First-principles data

- Sr2Mg2PdPtSi4 (space group #21), (100) plane strained biaxially by +2.25%, remaining dimensions unchanged: LDA density of states within about 0.2 eV of the Fermi level 0.325 states/eV per atom, energy relative to the unstrained cell 12.88 meV/atom, mean in-plane stress, positive in tension 4.610 GPa
- Cu2CdGeSe2S2 (space group #1): r2SCAN formation energy -0.46 eV/atom
- chalcopyrite copper gallium diselenide, under 2 GPa pressure: r2SCAN bulk modulus 79 GPa; vs experiment: CuGaSe2 (chalcopyrite, I-42d) at ambient pressure: bulk modulus 71 GPa
- CdRh2In (space group #225): HSE06 lowest optical phonon at the zone centre (negative if imaginary) 160.6 cm⁻¹